Calculated properties

TaTiNbMo3 (P2/c), 2 + 2 superlattice | PET-MAD-S 1.6 (machine-learned potential) | B_0: 155 GPa
tetragonal LaCoIn2Bi (No. 123) | r2SCAN meta-GGA | B_0: 67 GPa
orthorhombic Zr6Si2BC (No. 38), periodic 2/2 multilayer | PET-OMat-S (machine-learned potential) | B_0: 137 GPa
TaNbMn2Fe2 (Pmma), 2 + 2 superlattice | PET-OMat-S (machine-learned potential) | B_0: 182 GPa
monoclinic BaCaPt4Bi2Sb2 (No. 6), periodic 1/1 multilayer | PET-MAD-S 1.6 (machine-learned potential) | B_0: 81 GPa
monoclinic CuAgAlFeS4 (No. 3), periodic 2/2 multilayer | SevenNet-l3i5 (machine-learned potential) (remark: not the ground state) | B_0: 62 GPa
orthorhombic Nb2SeS (No. 25), periodic 1/1 multilayer | PET-OMat-S (machine-learned potential) | B_0: 140 GPa
orthorhombic LaCeAu2Sb2Bi2 (No. 25), periodic 1/1 multilayer | MACE-MPA-0 (machine-learned potential) | B_0: 60 GPa